crystal	case	method	remark	segregation energy ΔE_seg from a bulk Cu substitutional site (negative if bound) [eV]
Mn solute in the Σ19 (331)/[11̄0] symmetrical tilt grain boundary of fcc Cu	solute on the most highly compressed Cu site, 1.11 nm² of boundary per solute atom	r2SCAN	this method missed its lab check	0.12